First-principles data

1. Pb5Se4Te in R-3m, (0001) biaxial strain, ε = -2%: DFT-r2SCAN E_strained − E_unstrained 5.657 meV/atom, direction-averaged in-plane stress σip (positive for tension) -1.511 GPa
2. RbBrF2 in R-3m, (0001) biaxial strain, ε = -2.25%: SevenNet-l3i5 (machine-learned potential) E_strained − E_unstrained 1.215 meV/atom, direction-averaged in-plane stress σip (positive for tension) -0.185 GPa